{"compound": "Pb2RuBiO6", "system": "(001) film, about 8 Å thick (on the ordered crystal's own axes), with Ba for the outermost Pb", "method": "DFT (PBEsol)", "average nearest-neighbor distance ⟨dNN⟩ [Å]": 2.064, "vertical height h between the lowest and highest atoms [Å]": 7.757, "distance from a substituent to the closest unsubstituted atom of the slab [Å]": 2.455}
{"compound": "Ni2SnSb", "system": "(010) film, approximately 10 Å thick, indexed in the ordered unit cell, with Ge on the outermost Sn sites", "method": "DFT (PBEsol)", "average nearest-neighbor distance ⟨dNN⟩ [Å]": 2.475, "vertical height h between the lowest and highest atoms [Å]": 8.798, "distance from a substituent to the closest unsubstituted atom of the slab [Å]": 2.378}
{"compound": "HfPdSi", "space_group": "P-62m", "system": "(10-10) slab, 18.9 Å slab", "method": "r2SCAN meta-GGA", "average nearest-neighbor distance ⟨dNN⟩ [Å]": 2.567, "slab thickness between the outermost nuclei [Å]": 17.30, "smallest interatomic separation [Å]": 2.453}
{"compound": "SrCuZnGe2", "space_group": "P4/nmm", "system": "(1 0 0) slab, 6.4 Å slab", "method": "r2SCAN meta-GGA", "average nearest-neighbor distance ⟨dNN⟩ [Å]": 2.644, "slab thickness between the outermost nuclei [Å]": 4.682, "smallest interatomic separation [Å]": 2.391}
{"compound": "Mg2Rh2Zn", "space_group": "P4/mbm", "system": "(1 0 0) slab, 12.9 Å slab", "method": "r2SCAN meta-GGA", "average nearest-neighbor distance ⟨dNN⟩ [Å]": 2.540, "slab thickness between the outermost nuclei [Å]": 11.73, "smallest interatomic separation [Å]": 2.461}
{"compound": "Sc2PdAg", "space_group": "P4/mmm", "system": "(1 1 0) slab, 7.0 Å slab", "method": "r2SCAN meta-GGA", "average nearest-neighbor distance ⟨dNN⟩ [Å]": 2.785, "slab thickness between the outermost nuclei [Å]": 4.715, "smallest interatomic separation [Å]": 2.653}
{"compound": "HgGa4P4Se", "space_group": "R3m", "system": "(11-20) slab, 3.9 Å slab", "method": "HSE06 hybrid DFT", "average nearest-neighbor distance ⟨dNN⟩ [Å]": 2.330, "slab thickness between the outermost nuclei [Å]": 2.643, "smallest interatomic separation [Å]": 2.292}
{"compound": "Au2Sb", "space_group": "P63/mmc", "system": "(0001) surface, 4.3 Å film", "method": "r2SCAN meta-GGA", "average nearest-neighbor distance ⟨dNN⟩ [Å]": 2.804, "slab thickness between the outermost nuclei [Å]": 2.958, "smallest interatomic separation [Å]": 2.804}
{"compound": "RuRh2Pt", "space_group": "P4mm", "system": "(1 1 0) slab, 5.7 Å slab", "method": "r2SCAN meta-GGA", "average nearest-neighbor distance ⟨dNN⟩ [Å]": 2.627, "slab thickness between the outermost nuclei [Å]": 3.773, "smallest interatomic separation [Å]": 2.590}
{"compound": "MgHfBi", "system": "(100) film, ~11 Å thick ({110} of the parent tetragonal lattice), outermost Mg replaced by Hg", "method": "DFT (PBEsol)", "average nearest-neighbor distance ⟨dNN⟩ [Å]": 2.973, "vertical height h between the lowest and highest atoms [Å]": 9.176, "distance from a substituent to the closest unsubstituted atom of the slab [Å]": 3.018}
{"compound": "NiCu2Al2", "system": "(010) film, about 7 Å thick ({001} on the underlying tetragonal axes), with Ga for the outermost Al", "method": "DFT (PBEsol)", "average nearest-neighbor distance ⟨dNN⟩ [Å]": 2.470, "vertical height h between the lowest and highest atoms [Å]": 5.425, "distance from a substituent to the closest unsubstituted atom of the slab [Å]": 2.522}
{"compound": "CsSrBi", "space_group": "P4/nmm", "system": "(1 0 1) slab, 9.6 Å slab", "method": "HSE06 hybrid DFT", "average nearest-neighbor distance ⟨dNN⟩ [Å]": 3.578, "slab thickness between the outermost nuclei [Å]": 7.953, "smallest interatomic separation [Å]": 3.349}